Simulation summary

Formula  Space group  System  Theory  Remark  Net moment [μB per atom]
Ba₂MnCo₃Sb₄  C222  -  PBEsol  -  0.55
EuAgSn₃  I4mm  -  AM05+U+SOC  -  1.40
VInSbF6  P3  +2% biaxial strain in the (0001) plane, other dimensions held  SCAN+rVV10  -  0.33
CoNiP  P6̄2m  in the RhNiP lattice  OFR2  -  0.02
GdAgO₂  R3̄m  -  SOGGA  -  1.75
PdRuF₆  R3̄  (0001)-plane biaxial strain: +1%  r2SCAN  doubtful: two programs disagree under PBEsol  0.00
platinum manganese  Pmma  -  optPBE-vdW  -  0.00
CrW₃Sb₈  P422  -  PBEsol  not the ground state  0.18